DFT results

r2SCAN gives interstitial O in amorphous In-Ga-Zn oxide (In:Ga:Zn = 1:3:2) (at a site where it rests at charge 0 as a peroxide ion, with O bonded to Ga at 1.96 Å, Zn at 2.13 Å, and O bonded to Ga at 1.94 Å, Ga at 2.19 Å) (remark: a learned potential made the glass; not checked against measurements, and a related check on crystals missed; a single hole may be bound too weakly; one site in one model) an effective Hubbard correlation energy U of the defect of -0.21 eV. r2SCAN gives missing N atom near the interface of a Si4O5N2 film on Si(001) (a-Si4O5N2 side, 1.9 Å from interface 2, site with 3 Si nearest neighbors) (remark: one site in one model; the defect moves or rebonds away from this site; a lower state of another sort isn't counted; the same calculation in HSE06 missed its lab check) a U_eff (q = 0) of -0.29 eV. r2SCAN gives an N vacancy near the interface of SiO2 on Si3N4 (0.7 Å into the amorphous Si3N4 from interface 1, at a site bonded to 3 Si) (remark: one site in one model; the defect moves or rebonds away from this site; the same calculation in HSE06 missed its lab check) a U_eff (q = 0) of -0.46 eV. DD-PBE0 predicts that one N atom replacing one O atom in a-InGaZnO4 (parent site O, CN = 3: Ga (1.82 Å), In (2.10 Å), In (2.11 Å)) (remark: a learned potential made the glass; not checked against measurements, and a related check on crystals missed; a single hole may be bound too weakly; one site in one model) has an effective Hubbard correlation energy U of the defect of 1.23 eV. HISS gives interstitial H near the interface of SiO2 on Si(111) (2.5 Å into the Si from interface 2, bonded to 2 Si at charge +1, bonded to 1 Si at charge -1) (remark: one site in one model; the same calculation in HSE06 missed its lab check) a U_eff (q = 0) of -0.26 eV. DD-PBE0 gives O at an interstitial site in amorphous In-Ga oxide (In:Ga = 1:5 at. ratio) (at a site where it rests at charge 0 as a peroxide ion, with O bonded to Ga at 1.94 Å, Ga at 1.95 Å, and O bonded to Ga at 1.94 Å) (remark: a learned potential made the glass; not checked against measurements, and a related check on crystals missed; a single hole may be bound too weakly; one site in one model; includes a lasting rearrangement of the glass) an effective Hubbard correlation energy U of the defect of -1.00 eV. HSE06 predicts that interstitial O in a non-crystalline In-Ga-Zn mixed oxide (In:Ga:Zn = 2:1:3 by moles of metal) (at a site where it rests at charge 0 as a peroxide ion, with O bonded to In at 2.16 Å, In at 2.25 Å, In at 2.29 Å, and O bonded to Zn at 2.07 Å, Zn at 2.10 Å) (remark: a learned potential made the glass; not checked against measurements, and a related check on crystals missed; a single hole may be bound too weakly; one site in one model; includes a lasting rearrangement of the glass; a lower form of another sort isn't counted) has an effective Hubbard correlation energy U of the defect of -0.95 eV. HSE06 (relaxed in HSE06) predicts that O at an interstitial site in amorphous Ga-Zn oxide (Ga:Zn = 1:2 at. ratio) (where the defect of charge 0 is a peroxide species, first O coordinated to Ga at 1.90 Å and Zn at 2.08 Å, second to Zn at 1.92 and 1.98 Å) (remark: a learned potential made the glass; not checked against measurements, and a related check on crystals missed; one site in one model; a lower form of another sort isn't counted) has an effective Hubbard correlation energy U of the defect of -1.08 eV. HISS predicts that a-Al2O3/a-InGa3Zn2O8 interface with a nearby oxygen vacancy (site with 2 Ga and 2 Zn neighbors in amorphous InGa3Zn2O8, 5.0 Å away from interface 1) (remark: one site in one model; includes a wider rearrangement of the stack; not converged with the cell's size; a lower structure may be missing; the same calculation in HSE06 missed its lab check) has a U_eff (q = +1) of -1.04 eV. r2SCAN predicts that H_i near the a-Al2O3/a-SiO2 interface (on the a-SiO2 side, 1.5 Å from interface 2, bonds: 1 O at charge +1, 1 Al at charge -1) (remark: one site in one model; the H stays a proton, with its electrons on the stack's own atoms; the same calculation in HSE06 missed its lab check) has a U_eff (q = 0) of -2.68 eV. HSE06 (relaxed in HSE06) predicts that nitrogen incorporated in place of oxygen in an amorphous oxide of In, Ga and Zn in the atomic ratio 1:1:2 (fourfold O site in the pristine host, with Ga at 1.90 Å, Zn at 2.08 and 2.25 Å, and In at 2.09 Å) (remark: a learned potential made the glass; not checked against measurements, and a related check on crystals missed; one site in one model) has an effective Hubbard correlation energy U of the defect of -0.09 eV. r2SCAN predicts that interstitial O in a non-crystalline In-Ga-Zn mixed oxide (In:Ga:Zn = 2:1:2 by moles of metal) (at a site where it rests at charge 0 as a peroxide ion, with O bonded to Ga at 1.93 Å, In at 2.32 Å, In at 2.50 Å, and O bonded to Ga at 1.99 Å, Zn at 2.05 Å) (remark: a learned potential made the glass; not checked against measurements, and a related check on crystals missed; a single hole may be bound too weakly; one site in one model; includes a lasting rearrangement of the glass) has an effective Hubbard correlation energy U of the defect of -0.30 eV. HSE06 gives V_O near the m-ZrO2(001)/a-SiO2 interface (interface 1, 1.5 Å deep in monoclinic ZrO2, 3 bonds to Zr) (remark: one site in one model; includes a wider rearrangement of the stack; this method missed its lab check) a U_eff (q = +1) of 0.48 eV. HISS gives O at an interstitial site in amorphous In-Zn oxide (In:Zn = 1:3 at. ratio) (at a site where it rests at charge 0 as a peroxide ion, with O bonded to Zn at 1.99 Å, In at 2.20 Å, In at 2.52 Å, and O bonded to Zn at 1.95 Å, In at 2.14 Å) (remark: a learned potential made the glass; not checked against measurements, and a related check on crystals missed; a single hole may be bound too weakly; one site in one model) an effective Hubbard correlation energy U of the defect of -0.55 eV. HISS predicts that a near-interface V_As at the cation-terminated In0.5Ga0.5As(001)/Al2O3 interface (within the In0.5Ga0.5As layer, 4.8 Å from its lower (001) face (cation-terminated) adjoining Al2O3 at interface 2, first shell 2 Ga + 2 In) (remark: one site in one model; the defect moves or rebonds away from this site; includes a wider rearrangement of the stack; not converged with the cell's size; the same calculation in HSE06 missed its lab check) has a U_eff (q = -2) of -0.22 eV. HISS gives Ga_Hf point defect close to the interface of amorphous HfO2 on amorphous InGaZn4O7 (a-HfO2 side, 6.1 Å from interface 1, site with 7 O nearest neighbors) (remark: one site in one model; includes a wider rearrangement of the stack; the same calculation in HSE06 missed its lab check) a U_eff (q = 0) of -0.81 eV. r2SCAN predicts that a molecule of O2 occupying an interstice in an amorphous oxide of In and Ga in the atomic ratio 1:1 (at a site beside a void where it rests at charge 0 as a triplet O2 molecule, with O bonded to In at 2.43 Å, and O bonded to In at 2.42 Å) (remark: a learned potential made the glass; not checked against measurements, and a related check on crystals missed; one site in one model) has an effective Hubbard correlation energy U of the defect of 0.59 eV. r2SCAN predicts that a defect of charge +2 consisting of holes self-trapped as a peroxide in an amorphous oxide of indium, gallium and zinc in the atomic ratio 5:1:3 (within a few Å of an O site at EV, original bond distances 1.89 Å (Zn–O) and 2.07/2.24/2.24 Å (In–O)) (remark: a learned potential made the glass; not checked against measurements, and a related check on crystals missed; a single hole may be bound too weakly; one site in one model; the holes would rather be in the valence band) has an effective Hubbard correlation energy U of the defect of 0.55 eV. r2SCAN gives near-interface V_O, SiO2 on Si-strained Si0.75Ge0.25(001) (a-SiO2 side, 0.7 Å from interface 2, site with 2 Si nearest neighbors) (remark: one site in one model; the same calculation in HSE06 missed its lab check) a U_eff (q = +1) of -1.56 eV. HSE06 gives interstitial O in amorphous In-Ga oxide (In:Ga = 2:1) (at a site where it rests at charge 0 as a peroxide ion, with O bonded to Ga at 2.14 Å, In at 2.24 Å, In at 2.44 Å, and O bonded to Ga at 2.05 Å, In at 2.23 Å, In at 2.40 Å, In at 2.63 Å) (remark: a learned potential made the glass; not checked against measurements, and a related check on crystals missed; a single hole may be bound too weakly; one site in one model) an effective Hubbard correlation energy U of the defect of -0.57 eV. HISS gives an O2_i molecule in a-In-Ga-Zn-O at an In:Ga:Zn atomic ratio of 4:1:1 (void-adjacent site whose q = 0 configuration is triplet O2 with neither O metal-bound) (remark: a learned potential made the glass; not checked against measurements, and a related check on crystals missed; one site in one model) an effective Hubbard correlation energy U of the defect of -0.16 eV. r2SCAN gives O at an interstitial site in amorphous Ga-Zn oxide (Ga:Zn = 1:5 at. ratio) (at a site where it relaxes in charge state 0 to a peroxide ion, with O–Zn bonds of 2.03, 2.04 and 2.06 Å on one O and 1.93 and 2.10 Å on the other) (remark: a learned potential made the glass; not checked against measurements, and a related check on crystals missed; a single hole may be bound too weakly; one site in one model) an effective Hubbard correlation energy U of the defect of 0.14 eV. r2SCAN predicts that an O vacancy near the interface of SiO2 on the polar faces of 4H-SiC (depth 1.7 Å in a-SiO2 from interface 2 with the C face (000-1) of 4H-SiC, site with 2 Si neighbours) (remark: one site in one model; the same calculation in HSE06 missed its lab check) has a U_eff (q = +1) of 0.02 eV, a U_eff (q = 0) of 1.60 eV and a U_eff (q = -1) of 1.06 eV. DD-PBE0 gives nitrogen incorporated in place of oxygen in an amorphous oxide of In, Ga and Zn in the atomic ratio 3:1:2 (at an O site with original bond lengths of 1.93 and 1.94 Å (Zn–O) and 2.05 Å (In–O)) (remark: a learned potential made the glass; not checked against measurements, and a related check on crystals missed; a single hole may be bound too weakly; one site in one model) an effective Hubbard correlation energy U of the defect of 0.60 eV.